Simulation summary

According to r²SCAN, an O atom (bonded to 1 In, 1 Ga and 2 Zn; 3.39 Å from the defect) at interstitial H (charge -1; as a hydroxyl; nearest metals Ga at 2.6 Å, In at 2.9 Å, In at 3.0 Å, Ga at 3.8 Å and Zn at 3.8 Å) in low-density amorphous InGaZnO4 (4.75 g/cm³) (remark: not checked against measurements; a learned potential made the glass; metals trap two of the electrons, and in HSE06 such forms are almost never as stable as charge +1; without the cell's charged background, about 0.2 eV higher per unit of positive charge; with the core hole its sign may differ) has an initial-state contribution to the O 1s binding energy shift from the average over O atoms in the defect-free film of 0.34 eV and an initial-state O 1s core-level shift (CLS) from the same atom's binding energy in the pristine structure of -0.41 eV.